RPBE//r2SCAN+rVV10 predicts that the reaction Al(Me2amd)* + 2 F* → Al vacancy + AlF2(Me2amd)(g) (Me2amd = N,N'-dimethylacetamidinate) at a top Al atom (originally bonded to 4 F and 2 O) on amorphous AlOF (rebuilt surface structure, A_cell = 1.39 nm²) (remark: not checked against measurements; one site of one small amorphous model) has a desorption energy (E_des) of the etch product of 2.10 eV.

a collision-limit estimate on PBE0-D3(BJ) predicts that the gas-phase reaction [ZrMe4]2 → 2 ZrMe4 (remark: not checked against measurements; at the collision or kT/h limit) has an upper bound on log10(k∞/s⁻¹) at 200 °C of 13.0.

r2SCAN + a Boltzmann size-effect model gives L10 CdPt ((100)-oriented single crystal, current direction [010], completely diffuse boundary scattering at the surfaces) (remark: not checked against measurements; its bulk resistivity comes from a calculation that missed its lab check) a resistivity at 295 K for a film thickness of 5 nm of 21.8 micro-ohm cm, a resistivity at 295 K for a film thickness of 10 nm of 13.3 micro-ohm cm and a resistivity at 295 K for a film thickness of 20 nm of 8.79 micro-ohm cm.

PBE0-D3(BJ)/SMD//B3LYP-D4 gives Ge-Ge bond cleavage in Ge(OH)3-GeH3 (a cluster model of germanium) by HF2⁻ in aqueous solution (3 extra explicit H2O, [etchant] = 1 M, associative pathway) (remark: this method missed its lab check; the change with temperature is unreliable; ωB97M-V's barriers for Ge and SiGe are far above those from measured etch rates) a log10 of the reaction rate per bond in 1/s from the Eyring equation at 80 °C with 1 M etchant of -8.8.

scalar-relativistic r2SCAN gives an isolated neutral Li–Pb atom pair (interaction energy as a fraction of the bare internuclear repulsion, lowest state identified) (remark: not checked against measurements) a screening function χ at an internuclear separation of 0.4 Å of 0.0900, a screening function χ at an internuclear separation of 0.45 Å of 0.0734, a screening function χ at an internuclear separation of 0.5 Å of 0.0607 and a screening function χ at an internuclear separation of 0.6 Å of 0.0429.

RPBE//rev-vdW-DF2 predicts that surface-bound TiCl2 on (210)-oriented TiSi (silicon termination, axial lengths b < c < a) (remark: the same calculation in rev-vdW-DF2 missed its lab check) has a formation energy relative to Ti(s), HCl(g) and H2(g) of -3.22 eV.

PBEsol on r2SCAN+rVV10 geometries predicts that Ruddlesden-Popper Sr3Ti2O7 with Sr-site Ca substitution (x = 4/2 per formula unit) (lowest arrangement found, stress-free, space group Cmc21, the ideal Ruddlesden-Popper cell's axes a ≤ b) (remark: not checked against measurements) has an avg. Ti Born effective charge (BEC, aa component) of 6.89 e, an average Born dynamical charge of Ti along b of 6.89 e, a Born effective charge along c averaged over all Ti ions of 5.88 e, an avg. O Born effective charge (BEC, aa component) of -3.00 e, an average Born dynamical charge of O along b of -3.00 e and a Born effective charge along c averaged over all O ions of -2.81 e.

HSE06 on r2SCAN geometries predicts that an In atom (bonded to 6 O; 2.68 Å from the defect) at interstitial H (charge +1; as a hydroxyl; nearest metals Zn at 2.3 Å, Zn at 2.4 Å, Zn at 2.5 Å, In at 2.5 Å and In at 2.7 Å) in amorphous InGaZnO4 (remark: such values missed their lab check, which had only other elements; a learned potential made the glass) has a ¹¹⁵In C_Q of -183 MHz.

CCSD(T)//ωB97X-D3(BJ) gives dissociative electron ionisation of an isolated RuCl3(OH) molecule into RuCl2(OH)⁺, atomic chlorine and 2 outgoing electrons (remark: not checked against measurements; some of this molecule's thresholds have a large triples correction) a 0 K thermochemical threshold energy of 11.66 eV.

r2SCAN+rVV10 gives a freestanding nanosheet of polar Pmn2_1-phase HfO2 with (011) faces and 2 cation layers (Miller indices based on a 3.4 × 5.1 × 3.8 Å unit cell, unpassivated, surfaces named according to the polarization before relaxation) (remark: not checked against measurements; the film left that phase as it relaxed, and what it became depends on the search; the k-mesh can miss a band edge) an ionisation energy of the positively polarised face of 6.78 eV, an ionisation energy I of the surface with negative bound charge of 6.78 eV, an E_ea (positively polarised face) of 2.31 eV, an E_vac − E_CBM at the negative polar face of 2.31 eV and a calculated E_gap (counting any surface states) of 4.47 eV.

ωB97M-V//ωB97X-D3(BJ) gives gaseous Ni(CO)(PH3) (name: carbonyl(phosphine)nickel) a weight of Ni-centered 3d orbitals in the vertical-ionization hole orbital of 73 %, a weight of Ni-centered 4s orbitals in the vertical-ionization hole orbital of 23 % and a hole-orbital RMS radius (vertical ionisation) of 1.1 angstrom.

RPBE//rev-vdW-DF2 gives the splitting of SiF2CH3* into CH3* and SiF2* on the Mo5Si3(110) surface with silicon as the outermost layer (remark: not checked against measurements) a surface reaction energy ΔE, each adsorbate in its own cell of 0.03 eV.